compound, system, theory, remark, ΔE_seg from a substitutional site in bulk NiSi₂ (negative = attractive) [eV]
Cu substituting for Si at the Σ5 (210)[001] symmetric tilt grain boundary in fluorite NiSi₂, "solute on the Si site 2.3 Å away from the interface plane, boundary area of 1.30 nm² per solute atom", r²SCAN, not checked against measurements, 0.07
Al substitution for Si at the Si-terminated NiSi₂(111) ∥ O-terminated α-quartz SiO₂(0001) CSL interface, "solute replacing Si, d = 3.5 Å from the interface plane, solute density 1/0.88 nm⁻², coincidence cell 7:4, twist 19.1°, ε(SiO₂) = 2.4%, 2.4%", r²SCAN, "not checked against measurements; an idealized interface, with no sites tried inside the SiO2; the partner has distorted", 0.27